DFT results

| Compound | Space group | Case | Theory | Remark | IP [eV] |
|---|---|---|---|---|---|
| monoclinic ZrAg2Sr2S5(010) | C2/m, monoclinic | 7.7 Å thick film | TPSS | - | 5.41 |
| CuC3NH4I | - | freestanding sheet | PBEsol | - | 4.41 |
| tetragonal InNa4Br5(110) | I4/m, tetragonal | 13.5 Å thick film | HISS+SOC | - | 5.09 |
| wurtzite BP | P63mc | (10-10) surface, 8.3 Å film | HSE06@PBE | - | 5.56 |
| orthorhombic CuBSe2(010) | Pna2_1, orthorhombic | 7.3 Å thick film | r2SCAN | - | 5.16 |
| monoclinic In2RbCsO2(010) | Cm, monoclinic | 7.1 Å thick film | HSE06 | doubtful: the cells may differ in a second way, such as a distortion that only some of them made, so their differences needn't come from the stated change | 3.57 |
| Mg2SeI2 | - | Sb_Se in a sheet, 1-in-7 replacement | WC | - | 5.55 |
| cubic SnCr4S8(001) | F-43m, cubic | 10.0 Å thick film | HSE06 | - | 6.10 |
| orthorhombic Cd2STe(100) | Pmn2_1, orthorhombic | 13.1 Å thick film | r2SCAN+D3(BJ) | - | 5.84 |
| KCuTe | P63/mmc | (11-20) surface, 11.0 Å film | BLYP | - | 3.69 |
| orthorhombic MgTeMoO6 | P2_12_12, orthorhombic | freestanding sheet, number of layers: 2 | HISS+SOC | - | 9.33 |
| PtTeSe4 | C2/m | sheet, 2 layers | HSE06+D3(BJ) | - | 5.46 |